Computed values

HSE06 predicts that the (110) surface of Zr<sub>5</sub>Ru<sub>4</sub>Cu (P4/mmm) (film thickness 4.6 Å) has a calculated E<sub>gap</sub> of 0.00 eV.
GGA-PBEsol gives the (11-20) surface of TiCo<sub>2</sub>Al<sub>2</sub> (R3m) (film thickness 6.9 Å) a calculated E<sub>gap</sub> of 0.00 eV.
r²SCAN predicts that the (100) surface of AlBAs<sub>2</sub> (P-4m2) (film thickness 16.4 Å) has a calculated E<sub>gap</sub> of 0.37 eV.
SOGGA11 gives Sr<sub>4</sub>Cu<sub>4</sub>ScAl<sub>3</sub>N<sub>4</sub> (I4mm) a density of electronic states g(E) within roughly 0.4 eV on either side of the Fermi level of 0.276 states/eV per atom.
vdW-DF3-opt2 predicts that the (110) surface of CsBiN (C2/m) (film thickness 9.2 Å) (remark: doubtful) has a density of electronic states g(E) within roughly 0.2 eV on either side of the Fermi level of 0.391 states/eV per atom.
GGA-PBEsol predicts that a (11-20) film of LaIrAs<sub>2</sub> (approximately 10 Å thick, indexed in the ordered unit cell, with Ce on the outermost La sites) has a magnetic moment of 0.09 μ_B/atom.
r²SCAN gives a (111) film of Cr<sub>2</sub>Pt<sub>6</sub>B (approximately 14 Å thick, indexed in the ordered unit cell, with Mo on the outermost Cr sites) a magnetic moment of 0.70 μ_B/atom.
r2SCAN+SOC gives AgCu<sub>3</sub>Al<sub>3</sub> (R3m) a density of electronic states g(E) within roughly 0.2 eV on either side of the Fermi level of 0.286 states/eV per atom.
HSE06 predicts that Hg on the Al site (site 1 of 2) in strontium dialuminate (C2/c) (substitution level 1/16) has an a of 13.23 Å, a length of lattice vector b of 9.107 Å, a unit-cell parameter c of 5.561 Å, a ⟨d<sub>NN</sub>⟩ (dopant site, 4-fold coordination) of 2.150 Å and a relative variation of the volume per atom of 1.983 %.
vdW-DF2 predicts that the (100) surface of SrTaIr (P4/nmm) (film thickness 4.5 Å) (remark: doubtful) has a density of electronic states g(E) within roughly 0.2 eV on either side of the Fermi level of 1.401 states/eV per atom.
GGA-PBEsol predicts that Ga on the Cu site in CuCr<sub>2</sub>Se<sub>4</sub> (I4<sub>1</sub>/amd) (substitution level 1/4) has a density of electronic states g(E) within roughly 0.4 eV on either side of the Fermi level of 0.288 states/eV per atom, a DOS spin polarization near E<sub>F</sub> of 69.37 %, a total magnetic moment per cell of 22.09 μ_B and a largest local spin magnetic moment μ<sub>spin</sub> of 2.841 μ_B.
HISS predicts that a two-dimensional crystal of SnTiHfS6 (Cm, monoclinic) (1 layer thick) has a conduction band minimum below the vacuum level of 5.49 eV.
PET-OMAD-S (machine-learned potential) predicts that the (11-20) surface of MgHfAs<sub>2</sub> (R3m) (film thickness 3.8 Å) has a surface energy per unit area of 0.79 J/m^2.
HSE06 predicts that the (100) surface of TlInSe (C2/m) (21.6 Å film) (remark: doubtful: it includes the strain energy of another functional's geometry) has a surface energy per unit area of 0.15 J/m^2.
GGA-PBEsol predicts that Ti<sub>3</sub>Ag<sub>3</sub>S<sub>8</sub> (R-3m) has a density of electronic states g(E) within roughly 0.4 eV on either side of the Fermi level of 0.372 states/eV per atom, a polycrystalline shear modulus in the Voigt-Reuss-Hill approximation of 13.09 GPa, a polycrystalline Young's modulus (Hill) of 37.33 GPa, an elastic constant C<sub>11</sub> of 116.0 GPa, an elastic constant C<sub>12</sub> of 58.16 GPa and an elastic constant C<sub>13</sub> of 69.56 GPa.
OFR2 gives a neutral Zr interstitial in Zr<sub>2</sub>Mo<sub>2</sub>C<sub>3</sub> (R3m) (28-atom cell, μ<sub>i</sub> = μ<sub>i</sub>(pure element)) (remark: doubtful: it includes the strain energy of another functional's geometry) an E<sub>f</sub> of 3.72 eV.